Computed values

Calculations on Cd2SnGeAs4 (space group I-4) with r²SCAN+rVV10 yield a shear modulus of 28 GPa and a Young's modulus of 72 GPa.

Calculations on Ca3Ni4Ge4 (space group Immm) with r2SCAN meta-GGA yield a shear modulus of 39 GPa and a Young's modulus of 103 GPa.

Calculations on Sc3Al (space group P63/mmc) with r2SCAN meta-GGA yield a shear modulus of 45 GPa and a Young's modulus of 111 GPa.

With r2SCAN meta-GGA, we obtain for SrRu3O9 (space group P21/m) a shear modulus of 85 GPa and a Young's modulus of 208 GPa.

With r2SCAN meta-GGA, we obtain for W31Sn (space group Fm-3m) a shear modulus of 154 GPa and a Young's modulus of 397 GPa.

With r²SCAN+rVV10, we obtain for Zn4TeSe3 (space group R3m) a shear modulus of 28 GPa and a Young's modulus of 74 GPa.

With r²SCAN+rVV10, we obtain for ilmenite-type manganese metagermanate a shear modulus of 67 GPa and a Young's modulus of 179 GPa.

With r2SCAN meta-GGA, we obtain for Ni4Ir (space group I4/m) a shear modulus of 106 GPa and a Young's modulus of 276 GPa.

With r2SCAN meta-GGA, we obtain for Zr9O2N4 (space group P-3c1) a shear modulus of 119 GPa and a Young's modulus of 299 GPa.

With r2SCAN meta-GGA, we obtain for La2MgO4 (space group Cmce) a shear modulus of 78 GPa and a Young's modulus of 195 GPa.

Calculations on Cd4Te3Se (space group Pmm2) with r²SCAN+rVV10 yield a shear modulus of 14 GPa and a Young's modulus of 37 GPa.

With r2SCAN meta-GGA, we obtain for Cr4GeS8 (space group F-43m) a shear modulus of 40 GPa and a Young's modulus of 99 GPa.

Calculations on PuInBi2 (space group P4/mmm) with r2SCAN meta-GGA yield a shear modulus of 15 GPa and a Young's modulus of 42 GPa.

Calculations on NaCeS2 (space group R-3m) with r2SCAN meta-GGA yield a shear modulus of 26 GPa and a Young's modulus of 65 GPa.

With r²SCAN+rVV10, we obtain for diindium pentatelluride (space group C2/m) a shear modulus of 13 GPa and a Young's modulus of 31 GPa.

With r2SCAN meta-GGA, we obtain for Zr8O2N3 (space group R-3m) a shear modulus of 59 GPa and a Young's modulus of 159 GPa.

With DFT (PBEsol), we obtain for HfZrC2 (space group P4/mmm) a shear modulus of 180 GPa and a Young's modulus of 434 GPa.

Calculations on Ti3Ni12Ga (space group P-6m2) with r2SCAN meta-GGA yield a shear modulus of 94 GPa and a Young's modulus of 246 GPa.

With r²SCAN+U, we obtain for gadolinium iron borate (space group P3_121) a shear modulus of 65 GPa and a Young's modulus of 173 GPa.

Calculations on Cd(C6H4N5)2·2H2O (space group P2_1/c) with r²SCAN+rVV10 yield a shear modulus of 11 GPa and a Young's modulus of 29 GPa.

With r2SCAN meta-GGA, we obtain for MnGaSi (space group P4/nmm) a shear modulus of 81 GPa and a Young's modulus of 198 GPa.

Calculations on TaVI6 (space group P-31m) with r2SCAN meta-GGA yield a shear modulus of 5 GPa and a Young's modulus of 13 GPa.

With r2SCAN meta-GGA, we obtain for PdSbTe (space group P213) a shear modulus of 35 GPa and a Young's modulus of 93 GPa.

Calculations on Ta4BeAl (space group P4/mcc) with r²SCAN+rVV10 yield a shear modulus of 123 GPa and a Young's modulus of 306 GPa.